Computed values

Ti₂TaO₂N (Amm2) by DFT (r2SCAN) → net magnetization 0.00 μ_B/atom
cesium hafnium nitride (CsHf₉N₁₂) (P31m) by DFT (r2SCAN) → density 9.02 g/cm³, cohesion energy 6.98 eV per atom, electronic density of states at the Fermi level N(E_F) 0.189 per eV per atom
NaTi₇V₇O₂₄(SO₄) (P1) by hybrid DFT (HSE06) → calculated band gap E_g 2.57 eV
HgCdOSe (Pca2₁), neutral vacancy on the Cd sublattice by DFT (r2SCAN) → change in total cell magnetization due to one vacancy 0.00 Bohr magnetons
NdCuTe2 (P21/c) by hybrid DFT (HSE06) (remark: 4f levels left out) → calculated direct gap E_g^dir 1.12 eV, calculated SOC-corrected band gap 0.89 eV
Zr2Co2In (P4/mbm) by DFT (r2SCAN) → max. atomic moment 1.40 Bohr magnetons, magnetization 0.00 T, magnitude of the spin polarisation of the Fermi-level density of states 0.00 %, E(lowest non-FM order) − E(FM) -32 meV per magnetic atom
Hf₂As₄O₁₃ (P2₁) by derived from HSE06, and from the study of self-trapping (r2SCAN, with the carrier's self-interaction removed), with any spin-orbit correction → calculated self-trapped electron level above the VBM (any SOC correction included in the gap) 1.56 eV
Hf₂ON₂ (P1) by DFT (r2SCAN) → compression modulus 226 GPa
gallium bromide (GaBr) (Cmcm) by r2SCAN+rVV10 → density 4.70 g/cm³, ΔE vs. competing phases 109 meV atom⁻¹, cohesion energy 2.78 eV per atom
Ga2P3N7 (P21212) by DFT (r2SCAN) → net magnetization 0.00 μ_B/atom
thallium scandium indium selenide (Tl₃ScIn₂Se₆) (C2/m), (131) surface by r2SCAN+rVV10 → surface formation energy 0.38 J/m²
AgMg2GaS4 (I-42m) by DFT (r2SCAN) → average volume per atom 22.1 Å³ per atom
CaPdAl₆ intermetallic (P4/mmm), (001) surface by DFT (r2SCAN) → surface formation energy 1.12 J/m²
calcium lanthanum vanadium oxide (Ca₄LaV₃O₁₃) (P3̄) by r2SCAN+U → formation energy from the elements -3.08 eV per atom
SrCaYTaO₆ (P1̄) by DFT (r2SCAN) → formation energy from the elements -3.46 eV per atom
copper nickel telluride (Cu₁₄Ni₂Te₁₅) (Pm) by DFT (PBEsol) → net magnetization 0.00 μ_B/atom